First-principles data

- 4H-silicon carbide, Ti atom occupying a Si lattice site, 4H polytype, charge -1, spin 1/2, on the quasi-cubic site of Si, about C1 symmetry, nucleus: Si with 4 C at 1.83 to 1.90 Å, 3.08 Å from the atom with the most spin, mean of 2 alike: r2SCAN on HSE06 geometries (remark: not fully relaxed; sensitive to the k-mesh) Voronoi atomic spin population ρ 0.009 electrons
- initially clean m-HfO2(-111) with an adsorbed HBr density of 5.3 × 10¹⁴ cm⁻², lateral cell area of 1.31 nm²: rev-vdW-DF2//r2SCAN+rVV10 (remark: a rebuilt layer, which a real surface needn't reach) change in the vacuum level from the unmodified surface, with potentials aligned deep in the slab 1.17 eV
- W(CO)6/Ge(100)-(2×1)-Cl (one Cl bonded to each dimer atom), molecularly adsorbed at 0.78 per nm²: r2SCAN+rVV10 net QTAIM charge of the adsorbate -0.03 e, adsorption-induced vacuum level shift -0.03 eV
- bimolecular gas-phase insertion step SiCl2 + MoCl4 → Mo(SiCl3)Cl3: ωB97X-D3(BJ) ΔS_rxn at 298 K and 1 bar -171.8 J/(mol K), ZPE correction to ΔH_rxn 6.5 kJ mol⁻¹